Calculated properties

| Crystal | Symmetry | Case | Functional | Remark | Total spin magnetic moment of the cell [Bohr magnetons] | Largest local spin magnetic moment μ_spin [Bohr magnetons] |
|---|---|---|---|---|---|---|
| NiWO4 (nickel tungsten oxide) | P2/c | point defect Hf_W, 1 in every 4 substituted | BEEF-vdW | not the ground state | 6 | 1.402 |
| Sr3WO6 (strontium tungsten oxide) | R-3 | point defect Ta_W (site 1 of 2), 1 in every 4 substituted | mBJ | - | 1 | 0.155 |
| GaAl6BN8 | F-43m | point defect B_N^{0} (next to 1 B), calculated in a cell of 32 atoms | r2SCAN meta-GGA | - | 1.999 | 0.617 |
| fergusonite YTaO4 | C2/c | point defect Ba_Y, 1 in every 4 substituted | WC | - | 1 | 0.418 |
| NaI3O8 | P-4 | point defect P_O (site 4 of 4), x_P = 3.12% | r2SCAN meta-GGA | - | 1 | 0.530 |
| InGaAl3N5 (indium gallium aluminum nitride) | Cm | point defect V_Al^{0} (site 3 of 3), calculated in a cell of 30 atoms | TASK | - | 3 | 0.548 |
| AuAgF6 (gold silver fluoride) | P312 | point defect Cu_i^{0}, calculated in a cell of 24 atoms | vdW-DF | doubtful | 0.000 | 0.001 |
| CuAsO4 | C2/c | point defect N_O (site 2 of 2), x_N = 6.25% | r2SCAN meta-GGA | - | 1 | 0.722 |
| Sb4O5Br2 | P2_1/c | point defect V_Br^{0}, calculated in a cell of 44 atoms | DFT-LDA | - | 1 | 0.639 |
| Mg2ZnWO6 (magnesium zinc tungsten oxide) | R3 | point defect Ag_Mg (site 2 of 2), 1 in every 8 substituted | r2SCAN+D3(BJ)-ATM | - | 1 | 0.441 |
| Y2CI2 | P-3m1 | point defect V_Y^{0}, calculated in a cell of 45 atoms | rVV10 | doubtful: the moment doesn't fit the electron count, so bands are partly filled on this k-mesh | 2 | 0.399 |
| chalcopyrite CuAlSe2 | - | point defect Ni_Cu, 1 in every 16 substituted | r2SCAN+rVV10 | - | 1 | 0.898 |